We ran r²SCAN on TbCu₄Au [F-43m] and found that its width of the hyperbolic range of photon energy is 0.00 eV, its chroma C* is 11, its lightness L* is 76, its redness a* is -10, its yellowness b* is -5 and its least plasma energy over polarisations is 3.44 eV.

We ran r²SCAN on Sc₂PdAu₃ [P4mm] and found that its width of the hyperbolic range of photon energy is 0.00 eV, its chroma C* is 7, its lightness L* is 72, its redness a* is -7, its yellowness b* is -1 and its least plasma energy over polarisations is 4.33 eV.

We ran r²SCAN on Li₂Si [Pnma] and found that its width of the hyperbolic range of photon energy is 0.42 eV, its chroma C* is 2, its lightness L* is 73, its redness a* is -1, its yellowness b* is 1 and its least plasma energy over polarisations is 1.61 eV.

When LiCaGa₂ [Cmcm] is calculated with r2SCAN+rVV10, the width of the hyperbolic range of photon energy is 0.00 eV, the chroma C* is 6, the lightness L* is 81, the redness a* is -2, the yellowness b* is 5 and the least plasma energy over polarisations is 3.31 eV.

When CaBi₂ [Cmcm] is calculated with r²SCAN, the width of the hyperbolic range of photon energy is 0.36 eV, the chroma C* is 5, the lightness L* is 81, the redness a* is 5, the yellowness b* is 2 and the least plasma energy over polarisations is 1.88 eV.

We ran r2SCAN+rVV10 on Ba₂BiO [Fd-3m] and found that its width of the hyperbolic range of photon energy is 0.00 eV, its chroma C* is 7, its lightness L* is 44, its redness a* is 4, its yellowness b* is -5 and its least plasma energy over polarisations is 1.86 eV.

We ran r²SCAN on Pr₂CdSn₄ [Pnma] and found that its width of the hyperbolic range of photon energy is 0.00 eV, its chroma C* is 1, its lightness L* is 81, its redness a* is 0.00, its yellowness b* is 1 and its least plasma energy over polarisations is 2.26 eV.

When Ni₂Al₃Si [P-4m2] is calculated with r²SCAN, the width of the hyperbolic range of photon energy is 0.00 eV, the chroma C* is 26, the lightness L* is 67, the redness a* is 26, the yellowness b* is 0.0 and the least plasma energy over polarisations is 6.22 eV.

When Nb₃Sb [Pm-3n] is calculated with r²SCAN, the width of the hyperbolic range of photon energy is 0.00 eV, the chroma C* is 3, the lightness L* is 80, the redness a* is -3, the yellowness b* is 1 and the least plasma energy over polarisations is 2.43 eV.

We ran r2SCAN+rVV10 on La₈GeSb₅ [I-4] and found that its width of the hyperbolic range of photon energy is 0.00 eV, its chroma C* is 7, its lightness L* is 65, its redness a* is -1, its yellowness b* is -7 and its least plasma energy over polarisations is 1.65 eV.

We ran r²SCAN on LuSnSe [P4/nmm] and found that its width of the hyperbolic range of photon energy is 0.77 eV, its chroma C* is 16, its lightness L* is 71, its redness a* is 5, its yellowness b* is 15 and its least plasma energy over polarisations is 1.78 eV.

When Li₁₉Cu₂Zn₃Si₈ [P-6m2] is calculated with r²SCAN, the width of the hyperbolic range of photon energy is 0.74 eV, the chroma C* is 4, the lightness L* is 65, the redness a* is -2, the yellowness b* is -4 and the least plasma energy over polarisations is 0.59 eV.

When Mg₂HfZr₃N₆ [P3m1] is calculated with r²SCAN, the width of the hyperbolic range of photon energy is 0.17 eV, the chroma C* is 15, the lightness L* is 48, the redness a* is -2, the yellowness b* is -15 and the least plasma energy over polarisations is 2.20 eV.

We ran r²SCAN on Ag₆GeO₄(SO₄) [I4₁/amd] and found that its width of the hyperbolic range of photon energy is 0.00 eV, its chroma C* is 3, its lightness L* is 51, its redness a* is 0.00, its yellowness b* is -3 and its share of sunlight that a flat surface absorbs is 82 %.

When Ba3NTe [P63/mmc] is calculated with r2SCAN+rVV10, the width of the hyperbolic range of photon energy is 0.00 eV, the chroma C* is 13, the lightness L* is 53, the redness a* is 2, the yellowness b* is -13 and the least plasma energy over polarisations is 2.52 eV.

When Cu₆₄O [Amm2] is calculated with r²SCAN, the width of the hyperbolic range of photon energy is 0.00 eV, the chroma C* is 8, the lightness L* is 85, the redness a* is 0.00, the yellowness b* is 8 and the least plasma energy over polarisations is 4.36 eV.

We ran r²SCAN on Tb₄HfAl₁₅ [R-3m] and found that its width of the hyperbolic range of photon energy is 0.00 eV, its chroma C* is 1, its lightness L* is 80, its redness a* is 0.00, its yellowness b* is -1 and its least plasma energy over polarisations is 3.54 eV.

When Cu7Ge2 [P-62m] is calculated with r²SCAN, the width of the hyperbolic range of photon energy is 0.00 eV, the chroma C* is 3, the lightness L* is 85, the redness a* is -1, the yellowness b* is 3 and the least plasma energy over polarisations is 6.12 eV.

We ran r2SCAN+rVV10 on InAsS [P2₁/m] and found that its width of the hyperbolic range of photon energy is 0.00 eV, its chroma C* is 1, its lightness L* is 73, its redness a* is -1, its yellowness b* is 0.0 and its share of sunlight that a flat surface absorbs is 57 %.

When B20 cobalt monosilicide is calculated with r²SCAN, the width of the hyperbolic range of photon energy is 0.00 eV, the chroma C* is 3, the lightness L* is 72, the redness a* is -3, the yellowness b* is 1 and the share of sunlight that a flat surface absorbs is 54 %.

When Ca₃LaIr [Cmcm] is calculated with r²SCAN, the width of the hyperbolic range of photon energy is 0.00 eV, the chroma C* is 8, the lightness L* is 77, the redness a* is 5, the yellowness b* is 7 and the least plasma energy over polarisations is 2.29 eV.

We ran r²SCAN on alpha-trititanium pentoxide and found that its width of the hyperbolic range of photon energy is 0.22 eV, its chroma C* is 23, its lightness L* is 36, its redness a* is 20, its yellowness b* is -10 and its least plasma energy over polarisations is 0.77 eV.

When Mg₇Ga₃ [P6₃mc] is calculated with r²SCAN, the width of the hyperbolic range of photon energy is 0.00 eV, the chroma C* is 0.0, the lightness L* is 91, the redness a* is 0.00, the yellowness b* is 0.0 and the least plasma energy over polarisations is 3.61 eV.

When TiW3Re2 [P-3m1] is calculated with r²SCAN, the width of the hyperbolic range of photon energy is 0.00 eV, the chroma C* is 2, the lightness L* is 78, the redness a* is -1, the yellowness b* is 2 and the least plasma energy over polarisations is 5.08 eV.

We ran r²SCAN on Ti₂Ta₃Ge₃ [P6₃/mcm] and found that its width of the hyperbolic range of photon energy is 0.00 eV, its chroma C* is 7, its lightness L* is 78, its redness a* is -5, its yellowness b* is 5 and its least plasma energy over polarisations is 1.98 eV.

When Li3In3Ge2 [P63/mcm] is calculated with r²SCAN, the width of the hyperbolic range of photon energy is 0.00 eV, the chroma C* is 1, the lightness L* is 92, the redness a* is 0.00, the yellowness b* is -1 and the least plasma energy over polarisations is 5.48 eV.

When Zr₃C₂Cl₂ [P3m1] is calculated with r²SCAN, the width of the hyperbolic range of photon energy is 0.00 eV, the chroma C* is 7, the lightness L* is 58, the redness a* is 7, the yellowness b* is -3 and the least plasma energy over polarisations is 0.45 eV.

We ran r²SCAN on YTa₆O₁₂ [Imm2] and found that its width of the hyperbolic range of photon energy is 0.00 eV, its chroma C* is 8, its lightness L* is 48, its redness a* is 4, its yellowness b* is -7 and its least plasma energy over polarisations is 1.52 eV.

When Sc₃Al₁₇N₁₇ [P3m1] is calculated with r²SCAN, the width of the hyperbolic range of photon energy is 0.16 eV, the chroma C* is 5, the lightness L* is 46, the redness a* is -4, the yellowness b* is -3 and the least plasma energy over polarisations is 0.00 eV.

We ran r²SCAN on NbSe₅ [Cmcm] and found that its width of the hyperbolic range of photon energy is 0.06 eV, its chroma C* is 7, its lightness L* is 67, its redness a* is 1, its yellowness b* is 7 and its least plasma energy over polarisations is 0.80 eV.

We ran r2SCAN+rVV10 on Ag₂TeS [Cmc2₁] and found that its width of the hyperbolic range of photon energy is 0.00 eV, its chroma C* is 3, its lightness L* is 64, its redness a* is 1, its yellowness b* is -2 and its least plasma energy over polarisations is 1.45 eV.

We ran r²SCAN on Na₂PtIn [P6₃/mmc] and found that its width of the hyperbolic range of photon energy is 0.00 eV, its chroma C* is 9, its lightness L* is 80, its redness a* is -2, its yellowness b* is 9 and its least plasma energy over polarisations is 4.37 eV.